Calculated properties

| Crystal | Symmetry | Case | Method | Vacuum work function [eV] | observed |
|---|---|---|---|---|---|
| (001)-oriented monoclinic Ca$_{2}$Ir$_{2}$Si surface | C2/c | outermost layer a half layer of Si, subsurface Ca | r²SCAN | 2.97 | - |
| (101)-oriented tetragonal YCo$_{2}$B$_{2}$ surface | I4/mmm | outermost layer B, subsurface Co | r²SCAN | 4.85 | - |
| (100)-oriented tetragonal Hf$_{2}$NbSb surface | P4/mmm | outermost layer NbSb, subsurface 2 Hf | r²SCAN | 4.13 | - |
| CoTi2S4 | C2/m | (100) surface, ending in Co over 2 S | r²SCAN | 3.35 | - |
| (0001)-oriented rhombohedral BiScS$_{2}$ surface | R-3m | outermost layer S, subsurface Sc | r²SCAN | 7.39 | - |
| (100)-oriented orthorhombic HoZn$_{3}$ surface | Pnma | outermost layer Zn, subsurface HoZn | r²SCAN | 3.73 | - |
| CeIr2 | Fd-3m | (110) surface, ending in half a plane of CeIr over Ir | r²SCAN | 3.06 | - |
| CsCl-type MgRh | Pm-3m | (111) surface, ending in half a plane of Rh over Mg | r²SCAN | 4.12 | - |
| (100)-oriented tetragonal CoIr$_{4}$ surface | I4/m | outermost layer a half layer of Co, subsurface Ir | r²SCAN | 5.00 | - |
| MgRu2O6 | P321 | (0001) surface, ending in 3 O (out of 9 O) over MgRu3, 9 O and Mg2Ru3 | r²SCAN | 5.82 | - |
| (100)-oriented tetragonal Sr$_{2}$Ni$_{4}$InSb$_{3}$ surface | P-4m2 | outermost layer SrNi$_{2}$Sb$_{2}$, subsurface SrNi$_{2}$InSb | r²SCAN | 3.85 | - |
| (110)-oriented tetragonal Ni$_{8}$Pd surface | I4/mmm | outermost layer 3 Ni, subsurface 3 Ni | r²SCAN | 4.93 | - |
| (101)-oriented orthorhombic Hf$_{3}$B$_{4}$ surface | Immm | outermost layer B, subsurface Hf and B | r²SCAN | 4.56 | - |
| (001)-oriented tetragonal ordered CaIn$_{4.5}$Ga$_{0.5}$ surface | P4/mmm | outermost layer a half layer of InGa, subsurface 2 In | r²SCAN | 4.22 | - |
| (331)-oriented half-Heusler TaRhSn surface | - | outermost layer a half layer of Ta, subsurface Rh | r²SCAN | 4.46 | - |
| (211)-oriented cubic Ag$_{3}$Sn$_{2}$Ge$_{3}$P$_{6}$ surface | I-43m | outermost layer Ag, subsurface Ge$_{2}$P$_{2}$ | r²SCAN | 4.51 | - |
| (001)-oriented orthorhombic Ho$_{2}$CuGe$_{6}$ surface | Amm2 | outermost layer 2 Ge, subsurface Cu | r²SCAN | 5.28 | - |
| (331)-oriented cubic CuFeCr$_{4}$S$_{8}$ surface | F-43m | outermost layer a half layer of S, subsurface Cr, Fe, a half layer of S, 2 S, 2 Cr (out of 3 Cr) and 2 S | r²SCAN | 5.79 | - |
| (111)-oriented full-Heusler Co$_{2}$MnGa surface | - | outermost layer a half layer of Co, subsurface Ga | r²SCAN | 4.39 | - |
| (100)-oriented Ti3P-type Nb$_{3}$Si surface | - | outermost layer Nb, subsurface Si | r²SCAN | 3.94 | - |
| (100)-oriented monoclinic Y$_{4}$Fe$_{3}$B$_{6}$ surface | C2/m | outermost layer Y, subsurface FeB$_{2}$ | r²SCAN | 2.55 | - |
| Mg2CrIr5B2 | P4/mbm | (001) surface, ending in 5 Ir over Mg2CrB2 | r²SCAN | 4.70 | - |
| NiMn2O6 | P-31m | (0001) surface, ending in Ni over 3 O | r²SCAN | 5.32 | - |
| (101)-oriented tetragonal LaNiRhSbP surface | P4/nmm | outermost layer La, subsurface NiP | r²SCAN | 3.09 | - |
| (011)-oriented monoclinic LiLa$_{2}$IrO$_{6}$ surface | P2$_{1}$/c | outermost layer O, subsurface La | r²SCAN | 3.82 | - |
| (112)-oriented tetragonal Ca$_{5}$Si$_{3}$ surface | I4/mcm | outermost layer a half layer of Ca, subsurface Ca | r²SCAN | 2.26 | - |
| Mo2N | Pbcn | (001) surface, ending in Mo over N | r²SCAN | 3.53 | Mo2N (phase not stated): work function = 5.33 eV |
| ErPtSn | P-62m | (11-21) surface, ending in PtSn over Er | r²SCAN | 4.29 | - |
| (110)-oriented cubic Ca$_{4}$MgAu surface | F-43m | outermost layer Mg, subsurface Ca$_{6}$Mg$_{2}$Au$_{2}$ | r²SCAN | 3.01 | - |
| (100)-oriented cubic EuSn$_{3}$ surface | Pm-3m | outermost layer 2 Sn, subsurface EuSn | r²SCAN | 4.47 | - |
| (001)-oriented tetragonal LaRu$_{2}$GeP surface | I4mm | outermost layer a half layer of La, subsurface P | r²SCAN | 1.65 | - |
| (01-12)-oriented rhombohedral Hf$_{2}$RhAl$_{3}$ surface | R-3m | outermost layer Hf, subsurface RhAl | r²SCAN | 3.47 | - |